Simulation summary

Task: estimate the ωB97M-V/SMD//B3LYP-D4 result for the transition state in the aqueous cleavage of the Ti-N bond of Ti(OH)3-NHTi(OH)3 (a cluster model of the oxidised surface of a nitride of Ti) by water (3 further explicit waters, in pure water, hydrolysis; at this point: Ti-N breaks).
Answer: Ti-N Wiberg bond order (bond to the leaving group) 0.07, intrinsic atomic orbital charge on the central Ti 1.52 e and intrinsic atomic orbital charge on the leaving N -0.91 e

Q: What does ωB97M-V/SMD//B3LYP-D4 give for the first intermediate in the aqueous cleavage of the Ti-N bond of Ti(NH2)3-NHTi(NH2)3 (a cluster model of a nitrogen-rich nitride of Ti) by H2O2 (keeping its O-O bond) (3 further explicit waters, etchant at 1 mol/L, a path on which the metal first binds the new group; at this point: with the bond whole and a new group other than water on the metal)?
A: The Ti-N Wiberg bond order (bond to the leaving group) is 0.43, the intrinsic atomic orbital charge on the central Ti is 1.28 e and the intrinsic atomic orbital charge on the leaving N is -0.92 e.

Q: What does ωB97M-V/SMD//B3LYP-D4 give for the first intermediate in the aqueous cleavage of the Ti-N bond of Ti(OH)3-NHTi(OH)3 (a cluster model of the oxidised surface of a nitride of Ti) by two HF (3 further explicit waters, etchant at 1 mol/L, its parts already together, a path on which the metal first binds the new group; at this point: with the bond whole and a new group other than water on the metal)?
A: The Ti-N Wiberg bond order (bond to the leaving group) is 0.48, the intrinsic atomic orbital charge on the central Ti is 1.45 e, the intrinsic atomic orbital charge on the leaving N is -0.93 e and the Ti-F Wiberg bond order (new bond) is 0.59.

Task: estimate the ωB97M-V/SMD//B3LYP-D4 result for aqueous Ti(OOH)(OH)2-NHTi(OH)3 (before any attack on the bond shown by the dash, its lowest tautomer has a proton moved).
Answer: Ti-N Wiberg bond order (bond to the leaving group) 0.58, intrinsic atomic orbital charge on the central Ti 1.51 e, intrinsic atomic orbital charge on the leaving N -0.94 e, HOMO energy -10.706 eV and LUMO energy (may be a diffuse state) 0.516 eV